We ran DFT-PBE on rock-salt BaSe (space group Fm-3m) and found that its theoretical direct gap Eg,dir is 2.199 eV. Experiment gives it a smallest direct gap of 3.66 eV (NaCl type, single crystal, 2 K, direct gap at X point).
When Ti₃TaCo₁₂ (space group R3̄m, No. 166) is calculated with DFT (LDA), the density of states N(E) averaged over approximately EF ± 0.4 eV is 1.185 states/eV per atom.